Task: estimate the r²SCAN+rVV10 result for GdLaCs2S4 (space group No. 164).
Answer: splitting between the top valence band and the next same-spin band 0.00 eV